DFT results

1. PbHgSeTe (space group P3m1): r2SCAN volume 37.6 Å^3/atom
2. NaInSnF6 (space group P312): PBEsol compression modulus 23 GPa
3. C10H10CuN2S8 (space group P-1): optB88-vdW computed electronic band gap 0.00 eV
4. Cu2HgSiS4 (space group I-42m), at 6 GPa: HSE06 volume 18.2 Å^3/atom
5. NaScAsH (space group P63mc), on the lattice of NaAlAsH: PBEsol C11 69.63 GPa, C12 47.92 GPa, C13 49.01 GPa, C33 39.59 GPa, C44 23.92 GPa
6. Ti5Mo4Co (space group P4/mmm): r2SCAN+rVV10 electronic density of states near the Fermi level (within about 0.2 eV) 1.258 states/eV per atom, spin polarization ratio near the Fermi energy -0.44 %, maximum atom-resolved spin moment 1.257 μ_B
7. ZnAsP (space group R3m): TM (remark: doubtful: it includes the strain energy of another functional's geometry) formation enthalpy 0.18 eV per atom
8. IrCoIn2 (space group P4/mmm): TASK magnetic moment 0.23 μB/atom